Calculated properties

| Crystal | Symmetry | System | Theory | Maximum local spin moment [Bohr magnetons] |
|---|---|---|---|---|
| CoNi₃O₄ | Cmmm, orthorhombic | +3% uniaxial deformation along [001] | HSEsol | 2.616 |
| Cs₂Mn₃GeP₄ | C222, orthorhombic | - | DFT (PBE) | 3.320 |